reaction SiC* → C* + Si* on Si-terminated TaSi2(10-12)
functional: optB88-vdW//rev-vdW-DF2
remark: not checked against measurements; the surface itself rearranges
reaction energy (each species adsorbed separately): 0.88 eV

Mo (No. 229), substitutional platinum dopant (Pt_Mo)
functional: r²SCAN
relaxation volume (216-site supercell): -0.3 Å³
distance from the defect atom to the nearest Mo atom: 2.79 Å
Bader charge of the Pt defect atom: -1.35 e

SiCl2 on 2×1-reconstructed Si0.5Ge0.5(100) with both atoms of each dimer capped by one H, coverage 0.82 per nm², reacted: its Si on 1 Ge and 1 Si, inserted into a surface bond, and in the surface 1 Ge-Si bond opened
functional: r2SCAN+rVV10
remark: not checked against measurements; one random arrangement of the alloy; other products may be lower
reactive adsorption energy from the gas (negative if exothermic): -2.22 eV

strontium-doped tetragonal Hf0.5Zr0.5O2 (space group P42/nmc) with Sr on 3.12% of its cation sites and compensating vacancies on 1.56% of its O sites, clamped to the polar phase's (111) plane at +3% biaxial strain, in its own lowest orientation, one quasi-random Zr16Hf15SrO63 cell
functional: LDA
remark: not checked against measurements; the tetragonal cell is distorted, and is tetragonal only on average
mean optical permittivity: 5.21

an isolated pair of neutral Co and In atoms, lowest electronic state found, relative to the separate atoms
functional: scalar-relativistic Hartree-Fock
remark: not checked against measurements
interaction energy (2.2 Å apart): 1.636 eV

substitutional S at the Al site of the Σ5 (310)[001] symmetric tilt grain boundary in CsCl-type RhAl, one solute atom per 0.84 nm²
functional: r²SCAN
remark: not checked against measurements
segregation energy from a substitutional site in bulk RhAl (negative if bound) (most stable site): -2.04 eV

hydrogen-terminated silicon (111) with one Si-H bond per top-layer atom, etch step (*Si)3Si(NH2) + H2O(g) → (*Si)2Si(NH2)(OH) + *SiH (H2O breaking the Si-Si back bond), 1.15 nm² cell
functional: transition-state theory on rev-vdW-DF2//r2SCAN+rVV10
remark: r2SCAN+rVV10 missed its lab check on barriers
log10 of the rate of crossing the barrier in s⁻¹ (from the gas at 1 Torr, per free site, 25 °C): -25.3
log10 of the rate of crossing the barrier in s⁻¹ (from the gas at 1 Torr, per free site, 250 °C): -13.8
log10 of the rate of crossing the barrier in s⁻¹ (from the gas at 1 Torr, per free site, 600 °C): -7.5
log10 of the rate constant of crossing the barrier in s⁻¹ (from the adsorbed state, 25 °C): -19.7
log10 of the rate constant of crossing the barrier in s⁻¹ (from the adsorbed state, 250 °C): -6.7

gas-phase dissociative ionization e⁻ + AlMeCl2 → AlMeCl + Cl⁺ + 2 e⁻
functional: PBE0-D3(BJ)//ωB97X-D3(BJ)
remark: not checked against measurements
thermochemical threshold energy at 0 K: 17.95 eV

amorphous InGaZnO4 of low density (5.53 g/cm³), In atom (bonded to 5 O; 3.92 Å from the defect) at an O vacancy holding one H (charge +1; as H on metal; the missing O was bonded to 1 Ga and 3 Zn; nearest metals Ga at 1.9 Å, Zn at 2.1 Å, Zn at 2.7 Å, Zn at 3.3 Å and Zn at 3.4 Å)
functional: r²SCAN
remark: not checked against measurements; a learned potential made the glass; without the cell's charged background, about 0.2 eV higher per unit of positive charge; with the core hole its sign may differ
initial-state In 1s binding-energy shift (relative to its element's mean in the defect-free film): 0.02 eV
initial-state In 1s binding-energy shift (relative to the same atom without the defect): 0.00 eV

the gas-phase reaction [BeH2]2 → 2 BeH2
functional: PBE0-D3(BJ)
remark: not checked against measurements
dissociation enthalpy at 298 K: 144.9 kJ/mol
reaction entropy at 298 K and 1 bar: 119 J/(mol K)

the Σ25 (430)[001] symmetric tilt grain boundary in rock-salt TiN
functional: r2SCAN + Landauer transport
remark: this method missed its lab check on pure metals' clean boundaries; may not be converged
specific resistance: 0.774 fΩ m²
mean electron reflection probability: 49.2 %
Landauer conductance per area: 0.6362 ×10¹⁵ S/m²

bare C54-TiSi2(001) versus amorphous Si3N4 with 4.3 NH2 and 4.3 NH per nm², initial uptake of bis(acetylacetonato)dioxomolybdenum with no inhibitor, precursor at 10 Pa
functional: transition-state theory on r2SCAN+rVV10 (no better than guessing on published processes)
remark: this method missed its lab check on sticking probabilities; first steps on ideal surfaces, not a film's selectivity; one patch of a glass that a learned potential made; the slab has a lower form; this approach missed its lab check on selectivity; uptake on Si3N4 may be too low; uptake on TiSi2(001) may be too high
log10 of the uptake rate on TiSi2(001) over that on Si3N4 (150 °C): 1.2
log10 of the uptake rate on TiSi2(001) over that on Si3N4 (250 °C): 2.2
log10 of the uptake rate on TiSi2(001) over that on Si3N4 (350 °C): 3.0

α-Al2O3 (R-3c), vacancy of Al next to a vacancy of O, in its lowest form at each charge
functional: HSE06
remark: not checked against measurements
relaxation volume (charge -1, Fermi level at the valence band top): 4.5 Å³
relaxation volume (charge -1, Fermi level at the conduction band bottom): -3.7 Å³
slope of the formation energy with tensile biaxial strain in the (001) plane (charge -1, Fermi level at the valence band top): -177 meV/%
slope of the formation energy with tensile strain under uniaxial stress along [100] (charge -1, Fermi level at the valence band top, minimum over orientations): -98 meV/%
slope of the formation energy with tensile strain under uniaxial stress along [100] (charge -1, Fermi level at the valence band top, maximum over orientations): -8 meV/%

wurtzite AlN co-doped with Mg (8.33% of cation sites) and Sn (8.33% of cation sites), stress-free, one quasi-random Al40Mg4Sn4N48 cell
functional: PBEsol
remark: the same calculation in r2SCAN+rVV10 missed its lab check
electromechanical coupling kt²: 8.9 %

gallium-doped tetragonal Hf0.5Zr0.5O2 (space group P42/nmc) with Ga on 6.25% of its cation sites and compensating vacancies on 1.56% of its O sites, clamped to the polar phase's (111) plane at 0% biaxial strain, in its own lowest orientation, one quasi-random Hf15Zr15Ga2O63 cell
functional: r2SCAN+rVV10
remark: the tetragonal cell is distorted, and is tetragonal only on average
volume per cation site: 33.25 Å³
mean in-plane stress (positive if tensile): 0.7 GPa

a parallel bilayer of MoS2 in AbA BcB stacking, under a vertical pressure of 0.5 GPa, sites lettered from the bottom, anions in capitals
functional: optB86b-vdW
remark: not checked against measurements
electrostatic potential step (vacuum above minus below): -67.6 mV
interlayer shear mode of rigid layers: 24.1 cm-1
interlayer breathing mode of rigid layers: 40.1 cm-1
splitting of the top two valence bands at K: 73 meV
mean electrostatic potential at the upper layer's atoms minus the lower's: -65.4 mV

cleavage of the ScCl3–PH3 bond in gas-phase ScCl3(PH3)
functional: r2SCAN-D4//ωB97X-D3(BJ)
remark: not checked against measurements
bond dissociation energy at 0 K: 0.91 eV

bare MgO(100), S atom (in SH; bonded to H, and to Mg of the surface; accepting an H bond from O) of reacted H2S (split into SH (on Mg) and H (on O)), coverage 0.71 per nm²
functional: PBEsol ΔSCF on r2SCAN+rVV10 geometries
remark: its lab check passed, but had no case like this; other products may be lower
core-level S 2p3/2 binding energy (from the vacuum level of the adsorbate-free surface, calibrated to one measured line): 165.72 eV

HfO2 (amorphous, 6.7 surface OH per nm²), surface O atom (bonded to H and Hf, and to Si of the adsorbate; 0.1 Å below the adsorbate-free surface's top heavy atom; one of 2 alike) beside intact adsorbed SiCl4, coverage 0.84 per nm²
functional: r2SCAN on r2SCAN+rVV10 geometries
remark: one small patch, and a learned potential made the glass; at best metastable, as a reacted form is lower
Bader charge of O (ground state): -1.43 e
Bader charge of O (with the core hole, counting its charge): -0.91 e
range of the initial-state O 1s shifts over the like atoms (highest less lowest): 0.11 eV

[RuOF5]− in water, octahedral, singlet
functional: B3LYP-D4/C-PCM with no outer waters
remark: a closed shell was kept, though an open one is lower
highest harmonic wavenumber: 1047 cm-1

SeF3 + F channel of gas-phase SeF4 dissociation
functional: ωB97M-V//ωB97X-D3(BJ)
remark: not checked against measurements
bond dissociation energy at 0 K: 3.86 eV

step in which adsorbed Al(CH3)2Cl2 and adsorbed RuCl3 react to give adsorbed Ru(CH3)Cl3 and adsorbed Al(CH3)Cl2 on Al-terminated RuAl(100)
functional: r2SCAN+rVV10//rev-vdW-DF2
remark: this method puts whole depositions too far uphill; a bond is so stretched that an adsorbate may be little more than its pieces
reaction energy (each species adsorbed separately): -0.50 eV

coincidence interface of B20 CoSi(001) with two sheets of graphene, matched at 4:15 surface cells, rotated by 15°, graphene strained by 0.8% and -3%
functional: r2SCAN+rVV10
remark: an idealized interface; the interface was relaxed in a higher electronic state
shortest Co-C distance across the interface: 3.15 Å
shortest Si-C distance across the interface: 3.19 Å

Mo3Si (No. 223), substitutional F (F_Si) in the off-centre configuration
functional: RPBE
remark: not checked against measurements
formation energy relative to that of F's most stable site (extreme Mo-rich limit, where a native defect costs no energy): 0.00 eV
formation energy relative to that of F's most stable site (extreme Si-rich limit, where a native defect costs no energy): 2.82 eV
formation energy relative to that of F's most stable site (chemical potentials midway between their two extremes): 1.09 eV

reaction Co(acac)2* → Co(CH3C(O)CHC(CH2)O)(acac)* + H* on Al/Co-terminated CoAl(110), acac: acetylacetonate
functional: harmonic transition-state theory on r2SCAN+rVV10//rev-vdW-DF2
remark: the same calculation in rev-vdW-DF2 missed its lab check on barriers; may be bound too weakly, as this method favours another spin; the slab's lower magnetic state isn't used
log10 of the reaction probability per collision from the gas (300 °C): 0.0

gaseous SiI(NMe2), name: (dimethylamido)iodosilicon
functional: binary-encounter-Bethe (BEB) theory on Hartree-Fock orbitals with an ωB97M-V threshold
remark: not checked against measurements
peak total electron-impact ionization cross section: 16.1 Å²
electron energy at the peak of the ionization cross section: 63 eV

beta-Si3N4, manganese incorporated on the silicon sublattice (Mn_Si), net spin 3 μB at charge 0 and 4 μB at charge -1
functional: r²SCAN
remark: this method missed its lab check
transition level above valence band (0/-1): 1.38 eV
transition level below conduction band (0/-1): 3.61 eV

splitting of CCCC(ads) into 2 C2(ads) fragments over Si-terminated tetragonal MoSi2 (112)
functional: harmonic transition-state theory on rev-vdW-DF2
remark: this method missed its lab check on barriers; the saddle has no imaginary mode on a rigid slab; the surface itself rearranges; the barrier may be too low, as DFT didn't follow the whole path
log10 of the forward rate constant in s⁻¹ (200 °C): -5.1
log10 of the forward rate constant in s⁻¹ (300 °C): -1.7
log10 of the forward rate constant in s⁻¹ (400 °C): 0.6
log10 of the backward rate constant in s⁻¹ (300 °C, per site at unit coverages): 6.0

Ni5Ga3 (No. 65), r2SCAN structure, axes c < a < b
functional: LAK + Boltzmann transport with a constant mean free path
remark: the same calculation in r2SCAN missed its lab check; a component's sign depends on the scattering that is assumed
ordinary weak-field Hall coefficient at 295 K (negative if electron-like) (field along a): -2.29 ×10⁻¹⁰ m³/C
ordinary weak-field Hall coefficient at 295 K (negative if electron-like) (field along b): -3.74 ×10⁻¹⁰ m³/C
ordinary weak-field Hall coefficient at 295 K (negative if electron-like) (field along c): -0.660 ×10⁻¹⁰ m³/C
ordinary weak-field Hall coefficient at 295 K (negative if electron-like) (averaged over directions): -2.23 ×10⁻¹⁰ m³/C

Al(C2H5)3Cl(ads) → Al(C2H5)3(ads) + Cl(ads) on Al-terminated Al3Ta(110)
functional: harmonic transition-state theory on RPBE//rev-vdW-DF2
remark: the barrier may be too low, as DFT didn't follow the whole path
log10 of the forward rate constant in s⁻¹ (200 °C): 9.0
log10 of the forward rate constant in s⁻¹ (300 °C): 9.8
log10 of the forward rate constant in s⁻¹ (400 °C): 10.3
log10 of the backward rate constant in s⁻¹ (300 °C, per site at unit coverages): 11.7

gas-phase dissociative ionization e⁻ + RhCp(C2H4)2 → Rh(C2H4)2⁺ + Cp + 2 e⁻
functional: PBE0-D3(BJ)//ωB97X-D3(BJ)
remark: not checked against measurements; a ground state's spin is unsure
thermochemical threshold energy at 0 K: 10.23 eV

C6H6-covered Ru(10-15), 1.69 nm² cell
functional: optB88-vdW//rev-vdW-DF2
remark: not checked against measurements
mean adsorption energy per adsorbate (negative if bound) (0.6 per nm²): -2.37 eV
mean adsorption energy per adsorbate (negative if bound) (1.2 per nm²): -2.35 eV
mean adsorption energy per adsorbate (negative if bound) (1.8 per nm²): -2.27 eV
mean adsorption energy per adsorbate (negative if bound) (2.4 per nm²): -2.22 eV